Computed values

Task: estimate the SevenNet-l3i5 (machine-learned potential) result for ZrSiC2 [R3m] (uniaxial strain ∥ [0001]: +0.75%).
Answer: energy relative to the unstrained cell 0.551 meV/atom and uniaxial stress, positive in tension 1.706 GPa